First-principles data

Crystal; Method; Remark; SD across samples of the long-range migration barrier (from the deepest site), charge +1 [eV]
interstitial H in amorphous In-Si oxide (In:Si = 14:1); r²SCAN; "a learned potential made the glass; the activation energy is too high, to judge by measurements on In-Ga-Zn oxides"; 0.07